Nb₅CrMn₄ (P4/mmm, No. 123) / r2SCAN+rVV10 / net spin moment: 0.08 μB/atom
L12 MnNi₃ / DFT-PBEsol / net spin moment: 1.13 μB/atom; vs expt.: saturation moment per atom 1.1 μB (Cu3Au type, 0 K, ordered)
CoSeBr (Pmmn, No. 59), 2D slab, layer count 1 / DFT (LDA) / net spin moment: 0.00 μB/atom
GdCuGa₃ (I4mm, No. 107), (100) face, film 6.1 angstroms in thickness / DFT-PBEsol / net spin moment: 1.42 μB/atom
PdCoGe (P4/nmm) / r2SCAN+rVV10 / net spin moment: 0.29 μB/atom
VNb₂TaO₈ (Imm2, No. 44), (010) face, film 3.4 angstroms in thickness / DFT-r2SCAN (remark: not the ground state) / net spin moment: 0.17 μB/atom
CaCo₂B₂N (I4/mmm, No. 139) / PBEsol+SOC / net spin moment: 0.07 μB/atom
Cs₂CuAgCrTe₄ (Cm, No. 8) / DFT-PBEsol / net spin moment: 0.31 μB/atom
CsVSe₂ (C2/c, No. 15), (100) face, film 10.5 angstroms in thickness / r2SCAN+D3(BJ)-ATM / net spin moment: 0.50 μB/atom
Hf5TaFe4 (P4/mmm), (110) surface, 6.6 Å film / DFT-PBEsol (remark: doubtful) / net spin moment: 0.12 μB/atom
FeCo4Pt, (10-10) film, about 10 Å thick, with Mn for the outermost Co / DFT-r2SCAN / net spin moment: 2.29 μB/atom
CrFe₂Rh (I4/mmm, No. 139), (100) face, film 3.6 angstroms in thickness / DFT-HSE06 / net spin moment: 2.74 μB/atom
TiVO4 (C2221) / DFT-r2SCAN / net spin moment: 0.17 μB/atom
MnBiS2Br (C2/m), (100) surface, 6.2 Å film / DFT-r2SCAN (remark: not the ground state) / net spin moment: 1.00 μB/atom
Fe₃Ni₈ (C2/m, No. 12) / DFT-r2SCAN / net spin moment: 1.30 μB/atom
ZrCo₂Ni₄ (I4/mmm, No. 139), (101) face, film 3.7 angstroms in thickness / DFT-HSE06 / net spin moment: 0.94 μB/atom